{"formula": "AlN", "case": "Na at the Al position (Na_Al), charge 0, spin 1, about Cs symmetry, nucleus: Al with 4 N at 1.87 to 1.91 Å, 1.91 Å from the atom with the most spin, mean of 2 alike", "xc": "HSE06", "remark": "the isotropic part lacks core polarization", "isotropic component of the aluminum-27 hyperfine interaction [MHz]": -12.0, "b(²⁷Al) = (A∥ − A_iso)/2 [MHz]": 0.54}
{"formula": "α-Al2O3", "sg": "R-3c", "case": "Hf on Al's site next to Y on Al's site, charge 0, spin 1/2, about C3 symmetry, nucleus: Al with 6 O at 1.82 to 1.99 Å, 2.9 Å from the atom with the most spin, mean of 3 alike", "xc": "HSE06", "remark": "the isotropic part lacks core polarization", "isotropic component of the aluminum-27 hyperfine interaction [MHz]": 6.56, "b(²⁷Al) = (A∥ − A_iso)/2 [MHz]": 0.44}